Calculated properties

When the reaction [C4H9S]* + TiI4 → I* + [C4H9S]TiI3* at a full inhibitor layer of butanethiol (bound by BuSH → C4H9S* + ½ H2; 5.6 per nm²), less one molecule per cell, on clean TiN(100) surface (1.78 nm² periodic slab model) is calculated with rev-vdW-DF2//r2SCAN+rVV10 (remark: not checked against measurements; the reference layer relaxed to a lower form; the top is only an upper limit; the top may be a constrained point on the way into the layer; the top of the way in, as none of the reaction's own was located), the transition-state energy (relative to the separated reactants) is 2.14 eV.
When the reaction Mo(MeCp)(CO)2(NO) → Mo(MeCp)(CO)(NO)* + CO (Mo(MeCp)(CO)2(NO) = dicarbonyl(methylcyclopentadienyl)(nitrosyl)molybdenum) at a full inhibitor layer of (dimethylamino)trimethylsilane (bound by SiMe3(NMe2) + H* → SiC3H9* + C2H7N; 2.8 per nm²) on amorphous SiO2 with 4.1 OH per nm² (1.45 nm² cell) is calculated with ωB97M-V//r2SCAN+rVV10 (remark: not checked against measurements; one patch of a glass that a learned potential made; the slab has a lower form), the transition-state energy (relative to the separated reactants) is 1.18 eV, the activation barrier (from the adsorbed state) is 1.86 eV, the shift of the transition-state energy by the inhibitor (inhibited less uninhibited surface, each at its best site) is 0.68 eV, the reaction energy (from the separated reactants to the adsorbed products) is 0.82 eV and the reaction energy (from the separated reactants to the separated products) is 0.96 eV.
When the reaction MoO2Cl2 → MoOCl2* + O* at a full inhibitor layer of butanethiol (bound by BuSH → C4H9S* + ½ H2; 5.0 per nm²), less one molecule per cell, on Mo(110) with a (2×1) array of threefold-coordinated O adatoms at a coverage of 0.5 ML (1.82 nm² periodic slab model) is calculated with rev-vdW-DF2//r2SCAN+rVV10 (remark: not checked against measurements; from a constrained structure, not a true saddle; the inhibitors move aside, over an unknown barrier; the reference layer relaxed to a lower form; the top may be a constrained point on the way into the layer), the transition-state energy (relative to the separated reactants) is 0.21 eV and the shift of the transition-state energy by the inhibitor (inhibited less uninhibited surface, each at its best site) is 2.05 eV.
When the reaction [C6H6N]* + MoO2Cl2 → Cl* + [C6H6N]MoO2Cl at a full inhibitor layer of aniline (bound by aniline → C6H6N* + ½ H2; 4.3 per nm²) on clean NiAl(110) surface (0.92 nm² periodic slab model) is calculated with r2SCAN+rVV10 (remark: not checked against measurements; from a constrained structure, not a true saddle; the top may be a constrained point on the way into the layer), the transition-state energy (relative to the separated reactants) is 0.91 eV.
When the reaction Ru(CO)3(tmm·H)* + H2 → RuH(CO)3* + tmm·H2 on disordered RuO2 layer on Ru(0001), with 3.8 OH per nm² (a model of ruthenium's native oxide), carrying the product of O-H* + Ru(tmm)(CO)3 → O-Ru(CO)3(tmm·H)* (1.57 nm² periodic slab model) is calculated with RPBE//r2SCAN+rVV10 (remark: not checked against measurements; a higher saddle may lie on the way; its electronic state is in doubt; one patch of a glass that a learned potential made), the transition-state energy (relative to the separated reactants) is 1.33 eV.
When the reaction Ru(EtCp)2 → C14H17Ru* + H* (by C-H scission; Ru(EtCp)2 = bis(ethylcyclopentadienyl)ruthenium) at a full inhibitor layer of (tert-butyl)(dimethylamino)dimethylsilane (bound by SiMe2(tBu)(NMe2) → SiC8H20N* + ½ H2; 1.9 per nm²) on clean ruthenium (0001) surface (1.57 nm² periodic slab model) is calculated with r2SCAN+rVV10 (remark: not checked against measurements; an unconfirmed saddle; the inhibitors move aside, over an unknown barrier), the transition-state energy (relative to the separated reactants) is 1.10 eV, the activation barrier (from the adsorbed state) is 1.96 eV and the shift of the transition-state energy by the inhibitor (inhibited less uninhibited surface, each at its best site) is 3.39 eV.
We ran r2SCAN+rVV10 on the reaction Hf(NMe2)4 → C8H23HfN4* + H* (by C-H scission; Hf(NMe2)4 = tetrakis(dimethylamido)hafnium) at a full inhibitor layer of butanal (bound by butanal → C4H7O* + ½ H2; 5.4 per nm²), less one molecule per cell, on clean platinum (111) surface (1.67 nm² periodic slab model) (remark: not checked against measurements; the reference layer relaxed to a lower form) and found that its transition-state energy (relative to the separated reactants) is 0.12 eV, its activation barrier (from the adsorbed state) is 0.91 eV and its shift of the transition-state energy by the inhibitor (inhibited less uninhibited surface, each at its best site) is 3.64 eV.
When the reaction [C4H9S]* + Si2Cl6 → Cl* + [C4H9S]Si(SiCl3)Cl2 at a full inhibitor layer of butanethiol (bound by BuSH → C4H9S* + ½ H2; 6.1 per nm²), less one molecule per cell, on clean tungsten (110) surface (1.48 nm² periodic slab model) is calculated with optB88-vdW//r2SCAN+rVV10 (remark: not checked against measurements; from a constrained structure, not a true saddle; the reference layer relaxed to a lower form; the top may be a constrained point on the way into the layer), the transition-state energy (relative to the separated reactants) is 1.14 eV.
We ran ωB97M-V//r2SCAN+rVV10 on the reaction O-[C3H9Si]* + HfCp(OMe)3 → O-Hf(C5H5)(OMe)2* + [C3H9Si]OMe (HfCp(OMe)3 = (cyclopentadienyl)trimethoxohafnium) at a full inhibitor layer of (dimethylamino)trimethylsilane (bound by SiMe3(NMe2) + H* → SiC3H9* + C2H7N; 2.5 per nm²), less one molecule per cell, on a-HfO2 with a surface OH coverage of 6.7 per nm² (1.19 nm² periodic slab model) (remark: not checked against measurements; from a constrained structure, not a true saddle; one patch of a glass that a learned potential made) and found that its transition-state energy (relative to the separated reactants) is -0.59 eV and its activation barrier (from the adsorbed state) is 1.18 eV.
We ran HSE06-D3(BJ)//r2SCAN+rVV10 on the reaction O-H* + Ru(tmm)(CO)3 → O-Ru(CO)3(tmm·H)* (Ru(tmm)(CO)3 = tricarbonyl(trimethylenemethane)ruthenium) at a full inhibitor layer of 3-hexyne (bound by hexyne + H* → C6H11*; 2.8 per nm²) on (0001) surface of wurtzite CoO bearing 5.7 bridging OH groups per square nanometre, representing cobalt native oxide (1.40 nm² periodic slab model) (remark: not checked against measurements; from a constrained structure, not a true saddle) and found that its transition-state energy (relative to the separated reactants) is 3.39 eV, its activation barrier (from the adsorbed state) is 3.76 eV and its shift of the transition-state energy by the inhibitor (inhibited less uninhibited surface, each at its best site) is 3.02 eV.
When the reaction [C4H9S]* + Ru(acac)2(CO)2 → acac* + [C4H9S]Ru(acac)(CO)2 (Ru(acac)2(CO)2 = bis(acetylacetonato)dicarbonylruthenium) at a full inhibitor layer of butanethiol (bound by BuSH → C4H9S* + ½ H2; 6.1 per nm²), less one molecule per cell, on clean copper (111) surface (1.48 nm² periodic slab model) is calculated with optB88-vdW//r2SCAN+rVV10 (remark: not checked against measurements; a lower path may exist; a surface atom is drawn up, over an unknown barrier; an inhibitor lifts off the surface, over an unknown barrier; from a constrained structure, not a true saddle), the transition-state energy (relative to the separated reactants) is 3.03 eV and the activation barrier (from the adsorbed state) is 4.24 eV.
When the reaction N-H* + CCTBA → N-Co2(CO)6(C6H10·H)* (with further changes of bonds; CCTBA = dicobalt hexacarbonyl tert-butylacetylene) on amorphous Si3N4 film surface with NH2 and NH site densities of 4.3 and 4.3 nm⁻², respectively (1.16 nm² periodic slab model) is calculated with HSE06-D3(BJ)//r2SCAN+rVV10 (remark: r2SCAN+rVV10 missed its lab check on barriers; a higher saddle may lie on the way; a lower path may exist; its edge-sharing tetrahedra may be unusually reactive; one patch of a glass that a learned potential made; the slab has a lower form), the transition-state energy (relative to the separated reactants) is 1.17 eV.